Ca3Fe2N4 [Imm2] / r²SCAN / Bader volume averaged over Ca sites 13.5 Å3 / Bader volume averaged over Fe sites 16.3 Å3 / Bader volume averaged over N sites 18.3 Å3
BaLaPd8B2 [P6/mmm] / r²SCAN / ρ × λ (worst axis) 36.5 ×10⁻¹⁶ Ω m²
LaCo4Ge4 [I4/m] / r²SCAN / Bader volume averaged over La sites 22.3 Å3 / Bader volume averaged over Co sites 12.2 Å3 / Bader volume averaged over Ge sites 17.3 Å3
PaSbH2 [R-3m] / r²SCAN / CBM effective mass 1.80 m0
Fe3Sn [Pm-3m] / r²SCAN / Fe–Fe nearest-neighbor distance 2.70 Å / nearest-neighbour Fe–Sn distance 2.70 Å
CsGaCl4 [Pnma] / r²SCAN+rVV10 / energy above the convex hull 0.0 meV per atom / atomization energy per atom 3.36 eV/atom / mass density 3.04 g/cm³
KLi2CeBr6 [R3] / r²SCAN+U shifted to the HSE06 gap / long-wavelength limit of the optical refractive index n∞ 1.67 / clamped-ion dielectric permittivity ε(∞) 2.80 / refractive index at 589 nm 1.69 / optical birefringence (λ → ∞) 0.008 / 589 nm birefringence 0.009 / Abbe number (νd) 50
CrCoSi [Pnma] / r²SCAN / stiffness coefficient c11 252 GPa / stiffness coefficient c12 103 GPa / stiffness coefficient c13 96.4 GPa / stiffness coefficient c22 321 GPa / stiffness coefficient c23 95.7 GPa / stiffness coefficient c33 373 GPa
Nd3MoO7 [P212121] / r²SCAN+U shifted to the HSE06 gap / long-wavelength limit of the optical refractive index n∞ 2.19 / clamped-ion dielectric permittivity ε(∞) 4.80 / refractive index at 589 nm 2.33 / optical birefringence (λ → ∞) 0.075 / 589 nm birefringence 0.114 / optical absorption edge at 1 μm⁻¹ (direct transitions only) 2.16 eV
ZnCoF5 [P-1] / r²SCAN+U shifted to the HSE06 gap / refractive index at 51° from [001] at a wavelength of 589 nm 1.54 / refractive index at 589 nm in a direction 48° from the a axis 1.60 / n(589 nm) at 44° from the b axis 1.75
Rb2HAsO4·2H2O [P21/c] / r²SCAN+SOC / spin splitting ΔEVB 0.00 meV / linear-in-k valence-band spin-splitting parameter 0.00 eV Å / energy separation of the spin-split conduction bands 0.00 meV / conduction-band spin-splitting coefficient α 0.00 eV Å
BaGaPO [P3m1] / r²SCAN / stiffness coefficient c11 120 GPa / stiffness coefficient c12 43.6 GPa / stiffness coefficient c13 44.0 GPa / stiffness coefficient c33 97.9 GPa / stiffness coefficient c44 33.5 GPa / stiffness coefficient c14 -16.0 GPa
BaLaBiFeO6 [Cm] / r²SCAN+U / electronic density of states N(EF) with SO coupling 0.08 per eV per atom
SrFeCmRuO6 [Pc] / r²SCAN+U / formation energy from the elements -2.41 eV/atom
YbAu2 [I4/mmm] / r²SCAN / ρ × λ (worst axis) 15.7 ×10⁻¹⁶ Ω m²
C9H9BrCuN5 [P-1] / r²SCAN+rVV10 / Pugh's ductility index (B/G) 2.32 / longitudinal acoustic velocity 3.93 km s⁻¹ / transverse wave speed cT 2.06 km s⁻¹ / Debye-averaged speed of sound 2.30 km s⁻¹ / ΘD 313 K / lower limit of lattice thermal conductivity 0.93 W m⁻¹ K⁻¹